MACE-MPA-0 (machine-learned potential) gives a neutral Ni vacancy in YNi6Ge6 (P-31m) (39-atom cell, from the pure elements) a formation energy of 0.79 eV.
GGA-PBEsol gives neutral V(Ge) (4-fold site) in tetragonal Sr₂Cu₄AlGe₃ (P4̄m2) (30-atom cell, μi = μi(pure element)) a formation energy of 2.32 eV.
r²SCAN predicts that neutral V(Sn) (site 3 of 3) in orthorhombic Ni₂InSn (Pmm2) (24-atom cell, μi = μi(pure element)) has a formation energy of 1.70 eV.
GGA-PBEsol predicts that a neutral N vacancy (site 4 of 4) in Hf4NbCN4 (Cm) (30-atom cell, from the pure elements) has a formation energy of 3.38 eV.